Simulation summary

Ti4FeZn intermetallic [P4/mmm, tetragonal], (110) face, 10.4 Å film by hybrid DFT (HSE06) (remark: doubtful: it includes the strain energy of another functional's geometry) → surface formation energy 2.3 J/m²